1. Cu2 Ga1 In1 Se4 [#82], Sn_Ga, on 1 of 4 sublattice sites: GGA-PBE calculated E_LUMO − E_HOMO 0.000 eV